| Compound | Space group | Case | Theory | Remark | Result |
|---|---|---|---|---|---|
| VMn4FeC2 | P-1 | - | DFT-r2SCAN | - | net magnetic moment 0.19 μB per atom |
| tetragonal MnV₄ | I4/m | - | DFT-r2SCAN | - | formation energy -0.07 eV per atom |
| orthorhombic CoCuMgNiSe₄ | Cmm2 | - | r2SCAN+rVV10 | - | net magnetic moment 0.08 μB per atom |
| ZrTaCo2 | P21/m | - | DFT-PBEsol | - | net magnetic moment 0.00 μB per atom |
| rhombohedral Ca₃Ru | R-3m | - | DFT-r2SCAN | - | volume 36.1 Å³ per atom |
| monoclinic IrO₇V₂ | P2₁/m | - | r2SCAN+rVV10 | the magnetic order is undecided | net magnetic moment 0.00 μB per atom |
| tetragonal AgAsMn₃Te₂ | P4/nmm | - | r2SCAN+rVV10 | - | calculated band gap 0.72 eV |
| monoclinic FeTh | P2₁/m | - | DFT-PBEsol | - | largest atomic moment 1.00 μB; magnetisation 0.00 T; size of the spin polarisation at Fermi level 0.00 % |
| NaLiTi2H2F12 | P1 | start: r²SCAN | GW (G0W0@r2SCAN) | - | calculated band gap 9.13 eV |
| GeTcO4 | Pmn21 | - | DFT-HSE06 | - | formation energy -1.62 eV per atom |
| orthorhombic Al₃Mg₂Mn | Cmcm | - | DFT-r2SCAN | - | density 2.97 g/cm³; energy above competing phases -2 meV/atom; cohesive energy 3.05 eV/atom; states at Fermi level 0.30 per eV per atom |
| hexagonal CuIn₂Pt₃ | P6/mmm | - | DFT-r2SCAN | - | volume 19.4 Å³ per atom |